crystal	space group	case	theory	remark	E_surf [J/m^2]
Ba3FeSb2O6	P-3m1	(10-10) surface, 5.0 Å film	MACE-MPA-0 (machine-learned potential)	not the ground state	0.67